First-principles data

We ran rev-vdW-DF2 on the dissociation step *Ir(PF₃)₂ → *Ir(PF₃) + *PF₃ on the (111) facet of Ir (remark: the saddle has no imaginary mode on a rigid slab) and found that its iridium-phosphorus distance in the activated complex (bond being broken) is 2.87 Å, its transition-state net Bader charge of the adsorbate is 0.09 e and its E_ZPE(TS) − E_ZPE(IS) is -0.01 eV.